Computed values

monoclinic HfO2(001) on amorphous SiO2, Hf atom (bonded to 7 O at 2.00 to 2.22 Å; 2.6 Å from the defect's centre; 1.5 Å into the monoclinic HfO2 from the interface) at interstitial H (charge +1; 0.4 Å into the amorphous SiO2 from the interface) in a stack / PBEsol ΔSCF on HSE06 geometries (remark: atoms' shifts narrowly missed their lab check; one small model of the interface; the frozen core made Hf's shifts 21% too large in test molecules) / EB(Hf 4f) − mean EB(Hf 4f, interior of defect-free monoclinic HfO2) 0.47 eV / Hf 4f initial-state BE shift relative to the average for atoms inside pristine monoclinic HfO2 0.35 eV / final-state binding-energy shift ΔE_final of Hf 4f w.r.t. the interior average of pristine monoclinic-phase HfO2 0.12 eV